Calculated properties

Compound	System	Theory	Remark	Molecular adsorption energy, E(surface + molecule) − E(surface) − E(molecule) [eV]
Ru (0001), bare	bis(ethylbenzene)molybdenum adsorbed, A = 1.01 nm² per cell	rev-vdW-DF2//r²SCAN+rVV10	this method missed its lab check on desorption; a structure isn't fully relaxed; crowded by its periodic images; the adsorbed molecule has a nearly broken bond	-2.77
amorphous Si3N4 with 4.3 NH2 and 4.3 NH per nm²	MoO2Cl2 adsorbed on a full inhibitor layer of phenol (bound by phenol → C6H5O* + H*; 1.7 per nm²), less one molecule per cell,, 1.16 nm² cell	r²SCAN+rVV10	not checked against measurements; one patch of a glass that a learned potential made; the slab has a lower form	-1.45
amorphous SiO2 surface with an OH density of 4.1 nm⁻²	tetrakis(ethylmethylamido)hafnium adsorbed on a full inhibitor layer of butylphosphonic acid (bound by BuPO3H2 + OH* → PC4H10O3* + H2O; 3.4 per nm²), less one molecule per cell,, A = 1.45 nm² per cell	HSE06-D3(BJ)//r²SCAN+rVV10	not checked against measurements; one patch of a glass that a learned potential made; the slab has a lower form	-1.60
amorphous HfO2 surface with an OH density of 6.7 nm⁻²	dimethylbis(methylcyclopentadienyl)hafnium adsorbed on a full inhibitor layer of acetic acid (bound by AcOH + OH* → C2H3O2* + H2O; 6.7 per nm²), A = 1.19 nm² per cell	HSE06-D3(BJ)//r²SCAN+rVV10	not checked against measurements; one patch of a glass that a learned potential made	-0.87